DFT results

With r2SCAN, we obtain for the Hf_Al–Hf_Al complex in θ-Al2O3 (in its lowest form at each charge) (remark: not checked against measurements) a relaxation volume (charge +1, Fermi level at the valence band top) of 22.0 Å³ and a relaxation volume (charge +1, Fermi level at the conduction band bottom) of 29.2 Å³.